DFT results

| crystal | space group | case | theory | remark | nearest-neighbour B–Ge distance, charge state -3 [Å] | off-centre displacement of the B atom at charge -3 [Å] |
|---|---|---|---|---|---|---|
| ordered GeSe0.25S0.75 | P-1, No. 2 | B at the S position, alloy with ordered site occupancy, 2i crystallographic site with 3 adjacent germanium atoms, 2.43 Å away on average | r²SCAN+rVV10 | this charge state isn't settled | 2.09 | 0.19 |